Computed values

Crystal & Space group & System & Method & Remark & Result \\
\hline
bare (0001) face of cobalt & - & reaction Ru(tmm)(CO)3 → Ru(tmm)(CO)2* + CO* (Ru(tmm)(CO)3 = tricarbonyl(trimethylenemethane)ruthenium), 0.84 nm² supercell & optB88-vdW//r2SCAN+rVV10 & not checked against measurements & final-state energy with products adsorbed, relative to reactants at infinite separation -2.80 eV \\
W & Im-3m & W-site Cu impurity at the mixed dislocation (b = 1/2⟨111⟩, character angle 71°), Burgers vector b = 1/2⟨111⟩, ξ = ⟨111⟩, glide on (110), linear defect density of 1 per 8.2 Å & DFT-PBEsol & - & d_NN(Cu) in the bulk 2.73 Å; Löwdin atomic charge on Cu (bulk) 0.65 e \\
the reaction Al(CH3CH(CH2)CH3)3F* → Al(CH3CH(CH2)CH3)2F* + CH3CH(CH2)CH3* on Al-terminated Al3Ti(110) & - & - & rev-vdW-DF2 & this method missed its lab check; an earlier saddle may be higher; only an estimate, as no saddle converged & forward barrier E_a,fwd, referenced to the adsorbed reactant 0.43 eV \\
sinoite (Si2N2O) & - & N vacancy defect, charge 0, spin 1/2, about C1 symmetry, nucleus: Si with 1 O at 1.62 Å and 3 N at 1.72 to 1.73 Å, 3.04 Å from the atom with the most spin & DFT-HSE06 & a lower, rearranged state exists; the state is in doubt & atomic spin population (Voronoi partitioning) 0.009 electrons; atomic s spin population ρ_s (PAW sphere) 0.003 electrons; net p-electron spin within the atom's projector augmented-wave sphere 0.004 electrons; d-orbital spin population in the atom's PAW sphere 0.001 electrons \\
c-Si & - & substitutional Nb dopant, total magnetization (μB): 0 for q = +1, 1 for q = 0 & DD-r2SCAN & one vibration describes it poorly; such barriers missed their lab check, and real ones can be far lower & classical h⁺ capture barrier (CCD curve crossing, q_initial = 0) 1.15 eV; Marcus barrier for hole capture in charge state 0 0.00 eV \\
H2S on hydroxylated SrO-terminated tetragonal SrTiO3(001) with 3.3 μ2-OH (Sr–OH–Sr) and 3.3 lattice OH per nm² & - & coverage 0.83 per nm², reacted: split into SH (on Sr) and H (on O), 1 S-H bond opened & HSE06-D3//r2SCAN+rVV10 & not checked against measurements; the real surface's reconstruction is left out; the surface is metastable, as it has a lower form; other products may be lower & energy change on reactive adsorption of the gas-phase molecule (negative if exothermic) -1.48 eV \\
a-Al2O3 (7.2 F/nm²) & - & surface Al atom (bonded to 2 F and O, and to 2 F of the adsorbate; level with the adsorbate-free surface's top heavy atom) beside reacted MoF6 (turned into F6MoO (with O from the slab, on Al)), at a coverage of 0.90/nm² & PBEsol ΔSCF on r2SCAN+rVV10 geometries & its lab check passed, but had no case like this; one small patch, and a learned potential made the glass; the surface is metastable, as it has a lower form; its calibration, in a metal, may not carry over; other products may be lower & Al 2p3/2 binding energy (referenced to the vacuum level of the adsorbate-free surface, calibrated to one measured line) 81.48 eV \\
bond cleavage in gaseous PdOF⁻ yielding PdO⁻ and a neutral F atom & - & - & ωB97M-V//ωB97X-D3(BJ) & not checked against measurements & 0 K dissociation energy 5.19 eV \\
PH2 adsorbed on Ru/Si-terminated CsCl-type RuSi(110) & - & - & rev-vdW-DF2 & - & nearest surface Ru distance from adsorbate P 2.37 Å; P-H bond length of the adsorbed species 1.43 Å \\
the reaction SiBrCl2* → SiBrCl* + Cl* on Si-terminated hexagonal MoSi2(10-11) & - & - & RPBE//rev-vdW-DF2 & the surface itself rearranges & forward barrier E_a,fwd, referenced to the adsorbed reactant 0.55 eV \\
amorphous InGaZnO4 (a-InGaZnO4) & - & O atom (bonded to 1 In and 3 Zn; 3.79 Å from the defect) at an O vacancy holding one H (charge +1; as H on metal; the missing O was bonded to 1 In and 3 Zn; nearest metals Zn at 1.8 Å, Zn at 2.0 Å, In at 2.2 Å, Zn at 2.6 Å and Ga at 3.3 Å) & DFT-r2SCAN & not checked against measurements; a learned potential made the glass; without the cell's charged background, about 0.2 eV higher per unit of positive charge; with the core hole its sign may differ & ΔE_B(O 1s, initial state) with respect to the pristine-film O average 0.26 eV; O 1s BE shift (initial state only, same atom, defective minus pristine) 0.16 eV \\
4H-SiC(0001), with one H on each top Si atom & - & reaction Si-H* + MoO2Cl2 → Si-MoO2Cl* + HCl, 0.98 nm² cell, gas at 10 Pa & transition-state theory on r2SCAN+rVV10 & this method missed its lab check on sticking probabilities; a lower path may exist; on the hexagonally stacked one of this polytype's two terraces; with estimated vibrations & log10 of the site-normalised net rate (s⁻¹) at 150 °C, parallel reactions not considered -29.3; log10 of the site-normalised net rate (s⁻¹) at 250 °C, parallel reactions not considered -23.9; log10 of the site-normalised net rate (s⁻¹) at 350 °C, parallel reactions not considered -20.1; log10 of the site-normalised net rate (s⁻¹) at 450 °C, parallel reactions not considered -17.4 \\
clean TiN(100) & - & O atom (bonded to H and C, and to Ti of the surface; donating an H bond to O) of intact adsorbed acetylacetone (enol), at a coverage of 0.86/nm² & PBEsol ΔSCF on r2SCAN+rVV10 geometries & not checked against measurements & core-level O 1s binding-energy shift (relative to O bonded to H and C in gaseous Hacac, after adding the adsorbate-free surface's work function) -3.09 eV \\
Rh(CH3CH(CH2)CH3)F2 adsorbed on a (110)-oriented RhAl substrate with a mixed Al/Rh terminating layer & - & - & r2SCAN+rVV10//rev-vdW-DF2 & the same calculation in rev-vdW-DF2 missed its lab check & energy of formation from Rh(s), CH4(g), HF(g) and H2(g) 1.69 eV \\
AlN(10-10) surface with each top-layer Al capped by one NH2 and each top-layer N by one H & - & band of the less bonded N-H stretch of hydrogen-bonded NH2 bonded to Al (one mode per cell) at the reacting site after the step N-H* + SiMe3(NMe2) → N-SiMe3* + HNMe2, cell area 0.9 nm² & DFT-PBEsol & not checked against measurements; the product may have lower forms & out-of-plane IR intensity per cell 11 km/mol \\
a-In–Ga–Zn–O with cation ratio In:Ga:Zn = 1:1:2 & - & H atom (neighbours In at 1.76 Å (which has 5 O), Zn at 1.90 Å (3 O); nearest O at 2.60 and 2.82 Å; H at 2.15 Å) at an O vacancy holding two H (charge 0; as two H on metals; the missing O was bonded to 2 In and 2 Zn; nearest metals Zn at 1.8 Å, In at 2.2 Å, In at 2.4 Å, Zn at 3.0 Å and Ga at 3.4 Å) & DFT-r2SCAN & such values missed their lab check, which had only other elements; a learned potential made the glass & C_Q(²H) 0.069 MHz; quadrupolar asymmetry parameter η_Q 0.08 \\
reaction Pt(MeCp)(CH3)* → Pt(MeCp)* + CH3* on Si-terminated PtSi(011) (axes b < a < c) & - & - & optB88-vdW//rev-vdW-DF2 & this method puts whole depositions too far uphill & ΔE_r (each adsorbed species calculated separately) -1.13 eV \\
vacuum-separated HfO2 (101) slab containing 12 cation planes and constructed from the non-centrosymmetric orthorhombic structure (space group Pca2_1) & - & polar axis along c, clean surfaces & one-shot HSE06 on r2SCAN+rVV10 orbitals and geometries & not checked against measurements & ΔE_bulk of the parent phase relative to the m-phase (P21/c) 71.9 meV per cation \\
CoSi2(111) terminating in a Si-Co-Si sandwich layer, without adsorbates & - & reaction BuSH → C4H8* + HS* + H* (in which further bonds part too; BuSH = butanethiol), 1.10 nm² supercell & r2SCAN+rVV10 & this method missed its lab check on barriers; a structure isn't fully relaxed & activation energy from the adsorbed state 1.09 eV; ΔE_TS (vs. separated reactants) -0.20 eV \\
Ge-S bond breaking by HF(aq) in GeS2 modeled as a GeH2(OH)-SGeH3 cluster & - & associative pathway, 3 additional explicit waters, etchant concentration 1 mol/L & LC-ωPBE-D3(BJ)/SMD//B3LYP-D4 & this method missed its lab check & Gibbs energy change ΔG for forming the prereaction complex from the separated reactants at 25 °C 22.3 kJ mol⁻¹; ΔG(separated reactants → TS1) for Ge-F formation with 2 H transfers at 25 °C 58.0 kJ mol⁻¹; relative Gibbs energy of the intermediate adduct (25 °C, separated reactants taken as zero) 58.1 kJ mol⁻¹; Gibbs free energy of TS2 (Ge–S bond cleavage with H transfer) relative to the separated reactants at 25 °C 71.4 kJ mol⁻¹; Gibbs free energy of the product complex relative to the separated reactants at 25 °C 36.6 kJ mol⁻¹ \\
gas-phase dissociative ionization e⁻ + APTES → CH3CH2OSi(CH2CH2)(OCH2CH3)2 + CH2NH2⁺ + 2 e⁻ & - & parent molecule: (3-aminopropyl)triethoxysilane & B2GP-PLYP-D3(BJ)//ωB97X-D3(BJ) & not checked against measurements & thermodynamic threshold (T = 0 K) 9.53 eV \\
oxygen vacancy in amorphous Ga–Zn–O (Ga:Zn = 1:5) & - & realization no. 5 of the 150-atom cell & HISS & a learned potential made the glass; not checked against measurements & defect level +2/0 below E_C (positive = below the CBM), with each charge state at its minimum-energy site 0.49 eV \\
TiAl & P4/mmm & randomly placed Ti atoms on Al sites, 11.8 per 100 lattice sites, or 24% of the Al sites & DFT-PBEsol & - & Fermi-level DOS per atom 1.0 states/(eV atom) \\
the second intermediate in the aqueous cleavage of the Si-N bond of Si(NHSiH3)3-NH2 (a cluster model of silicon nitride) by water (helped by ethylenediamine) & - & 3 further explicit waters, etchant at 1 mol/L, associative path; at this point: adduct & ωB97M-V/SMD//B3LYP-D4 & - & WBI of the Si–N bond to the leaving group 0.35; IAO-derived charge of the silicon center 1.70 e; IAO-derived partial atomic charge on the N being displaced -0.76 e; Si–O Wiberg index for the newly created bond 0.61 \\